First-principles data

When the [Ru(C$_3$H$_2$O$_4$)$_2$(OH)(H$_2$O)]²⁻ anion in water (octahedral, doublet, ligand bound by 4 carboxyl O; ligand, in any protonation state: malonate) is calculated with ωB97M-V/SMD//B3LYP-D4 with no outer waters, the IAO partial charge of Ru is 1.30 e, the mean intrinsic atomic orbital charge per malonate ligand is -1.46 e, the net charge on the water ligand from IAO population analysis is 0.17 e, the OH ligand charge (IAO) is -0.56 e, the partial charge on the most positive H atom from intrinsic atomic orbital analysis is 0.435 e and the atomic spin population of ruthenium is 0.87.